First-principles data

Task: estimate the HSE06 result for the Be-Mg pair (Be_{Si}–Mg_{Si}) in 4H-SiC (Si(k) and Si(k) sites, total magnetization 0 μ_B (q = -2) and 1 μ_B (q = -3), metastable structure at q = -3) (remark: the spin is unsure; the pair isn't bound at some charges).
Answer: mass-weighted displacement ΔQ between charge states -2 and -3 1.33 amu^½ Å and maximum ionic displacement between the -2 and -3 charge states 0.19 Å

Q: What does DD-r2SCAN give for the Bi-Cl pair (Bi_{Si}–Clᵢ) in diamond cubic Si (space group Fd3̄m) (M_tot = 0 μ_B at q = +2, M_tot = 1 μ_B at q = +1) (remark: one charge is never the lowest (negative U); the pair isn't bound at some charges)?
A: The mass-weighted displacement ΔQ between charge states +2 and +1 is 2.32 amu^½ Å and the maximum ionic displacement between the +2 and +1 charge states is 0.32 Å.

Task: estimate the HISS result for the N-vacancy pair (N_{O}–V_{O}) in beta-Ga₂O₃ (space group C2/m) (O sites with 4 Ga ligands, mean bond length 2.01 Å, and 3 Ga ligands, mean bond length 1.87 Å, net spin moment 1 μB when the charge is +2 and 0 μB when it is +1, metastable geometry at charge +1).
Answer: mass-weighted displacement ΔQ between charge states +2 and +1 2.29 amu^½ Å and maximum ionic displacement between the +2 and +1 charge states 0.19 Å